| Crystal | System | Theory | Result |
|---|---|---|---|
| layered hexagonal (held flat) Al0.67Sc0.33N with Zn on 8.33% of the cation sites and O on 8.33% of the anion sites | stress-free, one quasi-random Al28Sc16Zn4N44O4 cell | r2SCAN+rVV10 | effective coordination number of Al 4.4; mean bond length of Al 1.966 Å; effective coordination number of Sc 4.8; mean bond length of Sc 2.101 Å; effective coordination number of Zn 4.5; mean bond length of Zn 2.080 Å |
| zinc blende AlN with Li on 8.33% of the cation sites and Ta on 8.33% of the cation sites | stress-free, one quasi-random Al40Li4Ta4N48 cell | r2SCAN+rVV10 | effective coordination number of Al 3.9; mean bond length of Al 1.890 Å; effective coordination number of Ta 3.9; mean bond length of Ta 1.936 Å; effective coordination number of Li 3.8; mean bond length of Li 2.039 Å |
| cubic zinc-blende AlN with 12.5% of the cations substituted by Zn and 12.5% by Ge | zero stress, one Al36Zn6Ge6N48 special quasirandom structure (SQS) | r2SCAN+rVV10 | effective coordination number of Al 4.0; mean bond length of Al 1.887 Å; effective coordination number of Ge 3.9; mean bond length of Ge 1.871 Å; effective coordination number of Zn 3.9; mean bond length of Zn 2.015 Å |
| zinc blende AlN with Zn on 25% of the cation sites and Mo on 8.33% of the cation sites | stress-free, one quasi-random Al32Zn12Mo4N48 cell | r2SCAN+rVV10 | effective coordination number of Al 3.9; mean bond length of Al 1.888 Å; effective coordination number of Zn 3.7; mean bond length of Zn 2.007 Å; effective coordination number of Mo 4.0; mean bond length of Mo 1.866 Å |
| t-phase ZrO2 (P42/nmc) doped with 3.12% Al (cation-site basis) and 1.56% H (anion-site basis) | zero stress, one Zr31AlO63H special quasirandom structure (SQS) | r2SCAN+rVV10 | effective coordination number of Al 4.0; mean bond length of Al 1.829 Å; effective coordination number of Zr 6.7; mean bond length of Zr 2.151 Å; effective coordination number of O 3.2; mean bond length of O 2.136 Å |